Calculated properties

Crystal; Case; Theory; Remark; Initial-state ΔBE(O 1s) vs. the O mean in the defect-free film [eV]; O 1s binding energy shift in the initial-state approximation, relative to the same atom without the defect [eV]
reduced-density amorphous InGaZnO4 (ρ = 4.75 g cm⁻³); "O atom (bonded to 3 In; 3.63 Å from the defect) at an O vacancy (charge 0; the missing O was bonded to 3 In and 1 Ga; nearest metals In at 1.6 Å, In at 2.2 Å, In at 2.5 Å, Ga at 2.6 Å and Zn at 3.4 Å)"; DFT-r2SCAN; "not checked against measurements; a learned potential made the glass; with the core hole its sign may differ"; -0.35; -0.04